First-principles data

When hexagonal gallium telluride [No. 194] is calculated with PBE+D3(BJ), the cell parameter a is 4.079 Å and the unit-cell parameter c is 16.63 Å. As measured, it has a = 4.06, c = 16.96 Å (GaS type). We ran DFT-PBEsol on ordered ZnS0.5Se0.5 [No. 115] and found that its cell parameter a is 3.884 Å and its unit-cell parameter c is 5.490 Å.